{"compound": "YScHf2N4", "space_group": "Imma", "method": "DFT (r2SCAN)", "DOS at EF with SOC [per eV per atom]": 0.21, "atomisation energy per atom including spin-orbit effects [eV atom⁻¹]": 6.93}
{"compound": "TaZrN3", "space_group": "Pnma", "method": "DFT (r2SCAN)", "mh* (∥ c) [mₑ]": 0.37, "a-axis hole mass mh,a [mₑ]": 0.46, "hole effective mass along the b axis [mₑ]": 1.4}
{"compound": "MnCeNa2S4", "space_group": "Imma", "method": "DFT (r2SCAN)", "electron density-of-states effective mass [mₑ]": 33, "conduction band effective density of states Nc at 300 K [cm⁻³]": 4.7e+21, "energy offset of the next same-spin conduction band [eV]": 0.00, "hole mass [mₑ]": 1.5, "hole density-of-states effective mass [mₑ]": 3.0, "effective DOS Nv (T = 300 K) [cm⁻³]": 1.3e+20}
{"compound": "PtNa2F6", "space_group": "P321", "method": "DFT (r2SCAN)", "n(Pt 5d) per atom summed over filled states": 7.4, "mean energy of the filled platinum 5d states measured from the valence band edge [eV]": -3.10, "n(F 2p) per atom summed over filled states": 5.6, "mean energy of the filled fluorine 2p states measured from the valence band edge [eV]": -3.33}